DFT results

Ti₂GaAl₄Si (titanium gallium aluminum silicide) (space group Cmmm, orthorhombic), (110) slab by DFT (PBEsol) => surface energy σ 1.6 J m⁻²
CoSi₂ (cobalt silicide) (space group P4/mmm, tetragonal), (001) slab by DFT (r2SCAN) => surface energy σ 1.9 J m⁻²
intermetallic CoRuGa₂ (space group Fm3̄m, cubic), (331) slab by DFT (r2SCAN) => surface energy σ 1.8 J m⁻²
Bi₃B₄Br₅ (space group P1, triclinic), (101̄) slab by r²SCAN+rVV10 (remark: perhaps lowered by a distortion) => surface energy σ 0.2 J m⁻²
Hf₈C₃N₄ (space group C2/m, monoclinic), (001) slab by DFT (r2SCAN) => surface energy σ 1.8 J m⁻²
intermetallic TiNbMo (space group P3m1, trigonal), (213̄0) slab by DFT (PBEsol) => surface energy σ 2.6 J m⁻²
Ni6CuZnN2 (space group Pm-3m), (100) surface by DFT (r2SCAN) => surface energy σ 1.6 J m⁻²
Ce₂ZnZr₅N₁₀ (cerium zinc zirconium nitride) (space group Cm, monoclinic), (205̄) slab by DFT (r2SCAN) (remark: may be polar) => surface energy σ 1.6 J m⁻²
intermetallic ScRh₅Al₇ (space group Imm2, orthorhombic), (110) slab by DFT (PBEsol) => surface energy σ 1.8 J m⁻²
MnFeAl3Si (space group Amm2), (100) surface by DFT (r2SCAN) (remark: may be polar) => surface energy σ 1.6 J m⁻²
Li₅TaO₅ (lithium tantalum oxide) (space group C2/m, monoclinic), (001) slab by DFT (r2SCAN) => surface energy σ 0.8 J m⁻²
ordered MgTe₀.₅Se₀.₅ (space group I4̄2d, tetragonal), (110) slab by r²SCAN+rVV10 => surface energy σ 0.5 J m⁻²
TiCuLaBaO₆ (space group P4/mmm, tetragonal), (101) slab by DFT (r2SCAN) => surface energy σ 1.2 J m⁻²
CsY2CuSe4 (space group Cmcm), (130) surface by r²SCAN+rVV10 => surface energy σ 0.5 J m⁻²
Lu3Bi13O24 (space group R3), (0001) surface by DFT (r2SCAN) => surface energy σ 0.6 J m⁻²
HfTe₃ (hafnium telluride) (space group P2₁/m, monoclinic), (102) slab by r²SCAN+rVV10 (remark: perhaps lowered by a distortion) => surface energy σ 0.3 J m⁻²